DFT results

[PBEsol on HSE06 geometries] wurtzite AlN, C interstitial, charge +3, spin 1/2, about C3v symmetry, nucleus: Al with 4 N at 1.81 to 1.94 Å and 1 C at 2.24 Å, 2.24 Å from the atom with the most spin, mean of 3 alike (remark: this charge is never the stable one; a lower, rearranged state exists; the isotropic part lacks core polarization): a_iso(²⁷Al) = 4.20 MHz, ²⁷Al dipolar hyperfine coupling b (A∥ = a_iso + 2b) = 0.42 MHz
[PBEsol on HSE06 geometries] α-Al2O3, substitutional C impurity at the O site, charge -1, spin 1/2, about C2 symmetry, nucleus: Al with 1 C at 1.88 Å and 5 O at 1.88 to 2.06 Å, 1.88 Å from the atom with the most spin, mean of 2 alike (remark: the isotropic part lacks core polarization): a_iso(²⁷Al) = -10.7 MHz, ²⁷Al dipolar hyperfine coupling b (A∥ = a_iso + 2b) = 3.33 MHz
[r2SCAN on HSE06 geometries] beta-Ga2O3 in C2/m, #12, substitutional Al impurity at the Ga site adjacent to an O interstitial, charge +1, spin 1/2, on the Ga site with 6 O at a mean 2.00 Å, about C1 symmetry, nucleus: Al with 6 O at 1.84 to 1.98 Å, part of the defect, 1.91 Å from the atom with the most spin (remark: the isotropic part lacks core polarization): a_iso(²⁷Al) = -6.51 MHz, ²⁷Al dipolar hyperfine coupling b (A∥ = a_iso + 2b) = 1.41 MHz
[DFT-HSE06] monoclinic HfZrO4 in Pc, #7, substitutional Al impurity at the Hf site, polar orthorhombic phase, Hf and Zr in alternate (001) planes, charge 0, spin 1/2, about C1 symmetry, nucleus: Al with 6 O at 1.90 to 2.00 Å, part of the defect, 1.97 Å from the atom with the most spin (remark: a lower, rearranged state exists; the isotropic part lacks core polarization): a_iso(²⁷Al) = -24.8 MHz, ²⁷Al dipolar hyperfine coupling b (A∥ = a_iso + 2b) = 0.94 MHz
[PBEsol on HSE06 geometries] 4H-SiC in P63mc, #186, substitutional Al impurity at the Si site adjacent to a C vacancy defect, 4H polytype, charge 0, spin 1/2, on the hexagonal site of C and the quasi-cubic site of Si, about Cs symmetry, nucleus: Al with 3 C at 1.96 to 1.97 Å, part of the defect, 3.11 Å from the atom with the most spin (remark: the isotropic part lacks core polarization): a_iso(²⁷Al) = -5.34 MHz, ²⁷Al dipolar hyperfine coupling b (A∥ = a_iso + 2b) = -0.60 MHz
[PBEsol on HSE06 geometries] quartz (SiO2) in P3221, #154, substitutional Al impurity at the Si site adjacent to a substitutional N impurity at the O site, charge +1, spin 1/2, about C1 symmetry, nucleus: Al with 3 O at 1.66 to 1.95 Å and 1 N at 1.92 Å, part of the defect, 1.92 Å from the atom with the most spin (remark: the isotropic part lacks core polarization): a_iso(²⁷Al) = -23.5 MHz, ²⁷Al dipolar hyperfine coupling b (A∥ = a_iso + 2b) = 1.36 MHz
[PBEsol on HSE06 geometries] InGaZnO4 in P2/m, Al on Zn's site next to interstitial O, Ga and Zn ordered in rows, charge 0, spin 1/2, about C1 symmetry, nucleus: Al with 5 O at 1.79 to 1.87 Å, part of the defect, 1.79 Å from the atom with the most spin (remark: this charge is never the stable one; the isotropic part lacks core polarization): a_iso(²⁷Al) = -21.9 MHz, ²⁷Al dipolar hyperfine coupling b (A∥ = a_iso + 2b) = -1.07 MHz
[r2SCAN on HSE06 geometries] monoclinic HfO2 in P21/c, #14, substitutional Al impurity at the Hf site adjacent to a F interstitial, charge -1, spin 1/2, about C1 symmetry, nucleus: Al with 5 O at 1.83 to 2.13 Å, part of the defect, 3.58 Å from the atom with the most spin (remark: this charge is never the stable one; the isotropic part lacks core polarization): a_iso(²⁷Al) = -0.18 MHz, ²⁷Al dipolar hyperfine coupling b (A∥ = a_iso + 2b) = 0.31 MHz